When cadmium replacing aluminum (Cd(Al)) (next to 1 Al) in Al4 Ca5 in C2/m (1 of 16 replaced) is calculated with HSE06, the ΔE_sub is -0.08 eV.
When As3 Ga2 In1 in C2 is calculated with SevenNet-l3i5 (machine-learned potential), the volume per atom is 25.7 Å³/atom.
When a (010) slab of Al1 Au2 in Cmc21 (d_slab = 8.8 Å) is calculated with AM05, the computed bandgap energy is 0.00 eV. In experiments on bulk Al1 Au2 (phase not stated), the band gap is 0 eV (metallic, no gap).
When a neutral zinc vacancy (V(Zn)) (site 2 of 5) in Mg1 O6 Zn5 in Pm (pure-element reservoirs, 24-atom supercell) is calculated with SevenNet-0 (machine-learned potential), the E_f is 5.56 eV.
We ran mBJ on a neutral silicon vacancy (V(Si)) (site 2 of 6) in Si6 Sn1 in C2/m (supercell size: 42 atoms) (remark: doubtful: the moment doesn't fit the electron count, so bands are partly filled on this k-mesh) and found that its cell spin magnetic moment is 0.577 μB and its highest spin magnetic moment among all atomic sites is 0.197 μB.
We ran HISS on a (001) slab of Ba1 Hf1 Se3 in Cmcm (d_slab = 7.8 Å) and found that its electron affinity (EA) is 3.00 eV.
When Sc2CrIr5B2 in P4/mbm is calculated with HSE06, the highest spin magnetic moment among all atomic sites is 2.983 μB.
When a (010)-oriented film of Cs4 O4 Ru1 (thickness ≈ 13 Å, indices referred to the ordered cell, S substituted for the outermost O) is calculated with HISS (remark: doubtful: the cells may differ in a second way, such as a distortion that only some of them made, so their differences needn't come from the stated change), the net magnetization is 0.22 μB per atom.
When neutral magnesium on the silicon site (Mg(Si)) (site 1 of 2) in Mg2 Si1 in P-62m (supercell size: 54 atoms) is calculated with r2SCAN, the avg. 1NN radial relaxation around the defect (+ outward, − inward) is 0.099 Å and the max. displacement of host atoms is 0.109 Å.
We ran LDA on rock-salt YS in Fm-3m and found that its near-Fermi-level density of states (DOS, window half-width ≈ 0.4 eV) is 0.442 states/eV per atom.
We ran LAK on germanium replacing silicon (Ge(Si)) in high-pressure clinoenstatite (MgSiO3) in C2/c (1 of 12 replaced) (remark: doubtful: it includes the strain energy of another functional's geometry) and found that its ΔE_sub is 3.41 eV.
When a neutral oxygen vacancy (V(O)) (site 3 of 5) in B3 Cd5 Cl1 O9 in Cm (pure-element reservoirs, 36-atom supercell) is calculated with LDA (remark: doubtful: it includes the strain energy of another functional's geometry), the E_f is 4.81 eV.